{"formula": "GeSi7", "sg": "Amm2", "xc": "GFN1-xTB (tight binding)", "transverse speed of sound in a polycrystal [km/s]": 4.234, "elastic Debye temperature [K]": 498.6}
{"formula": "CoNi2Si6", "sg": "Immm", "case": "+2% uniaxial strain along [100]", "xc": "GFN1-xTB (tight binding)", "energy relative to the unstrained cell [meV/atom]": 1.373, "uniaxial stress, positive in tension [GPa]": 1.550}